Calculated properties

RhAl (CsCl prototype), Σ3 (112)[1-10] symmetric tilt GB, N interstitial, most favorable interstitial site, 1 solute per 0.87 nm² of boundary / r²SCAN (remark: not checked against measurements) / segregation energy relative to an interstitial site in bulk RhAl (negative = favourable) -2.07 eV